At the r2SCAN+rVV10 level, CaYCuTe3 [P21/m] shows a mean on-site interatomic force constant (IFC) for Ca of 55 N/m, a mean on-site interatomic force constant (IFC) for Y of 108 N/m, a mean on-site interatomic force constant (IFC) for Cu of 43 N/m and a mean on-site interatomic force constant (IFC) for Te of 92 N/m.